## AlBiO₄ (aluminum bismuth oxide) [Cmmm], (100) facet, thickness t = 6.5 Å
vdW-DF3-opt2 results
remark: doubtful: it includes the strain energy of another functional's geometry
specific surface energy: 1.38 J/m2

## CaZn₁₁ intermetallic [I4₁/amd], substitutional Ag impurity at the Zn site (site 1 of 3), 1 in every 22 substituted
r²SCAN+D4 results
density of electronic states g(E) within roughly 0.4 eV on either side of the Fermi level: 0.191 states/eV per atom